Simulation summary

We ran r²SCAN+rVV10 on Mn<sub>2</sub>VS<sub>3</sub> (space group Immm, #71) and found that its volume is 16.6 Å³/atom.
We ran a test of r²SCAN+U's magnetic order (no splitting calculated) on cupric oxide (space group P4/mbm, #127) (remark: not an altermagnet) and found that its mean altermagnetic splitting in HSE06 is 0.000 eV.
When CuInXeBr4 (space group P3) is calculated with r²SCAN+rVV10, the volume is 32.6 Å³/atom.
We ran r²SCAN+rVV10 on Ag<sub>2</sub>SnTe<sub>2</sub>S (space group Cmc2<sub>1</sub>, #36) and found that its volume is 29.6 Å³/atom.
When Ti<sub>12</sub>Mn<sub>12</sub>C<sub>5</sub> (space group F-43m, #216) is calculated with r²SCAN, the bulk modulus is 96 GPa.
We ran r²SCAN on the (211) surface of Ti2Pd2In (space group P4/mbm) and found that its surface energy is 1.62 J/m2.
When BaHf<sub>15</sub>O<sub>31</sub> (space group P1, #1) is calculated with r²SCAN, the density is 9.72 g/cm³, the energy above competing phases is 91 meV/atom and the cohesive energy is 7.64 eV/atom.
We ran HSE06 on CaMoO<sub>3</sub> (space group Pnma, #62) and found that its calculated band gap is 1.32 eV.
When Y<sub>2</sub>RuO<sub>7</sub> (space group P-1, #2) is calculated with r²SCAN+rVV10, the density is 4.74 g/cm³, the energy above competing phases is 62 meV/atom and the cohesive energy is 5.89 eV/atom.
We ran r²SCAN+U+V (U and V by linear response) on Tc<sub>2</sub>OBr<sub>2</sub>Cl<sub>4</sub> (space group C2/m, #12) (element: Tc) and found that its largest moment of an atom by r2SCAN+U+V is 1.50 μB.
When Ru<sub>5</sub>PdGa<sub>6</sub> (space group Immm, #71) is calculated with PBEsol+DMFT at 600 K with a fixed double counting, paramagnetic, the paramagnet's gap by DMFT is 0.0 eV, the mass enhancement by DMFT is 1.17, the electronic heat capacity coefficient γ by DMFT, per formula unit is 15.7 mJ/(mol K²), the largest instantaneous local moment along one axis by DMFT is 1.44 μB and the paramagnet's largest lasting local moment along one axis by DMFT is 0.11 μB.
We ran r²SCAN on Sr<sub>2</sub>LaO<sub>3</sub> (space group P-3m1, #164) and found that its net magnetic moment is 0.00 μB/atom.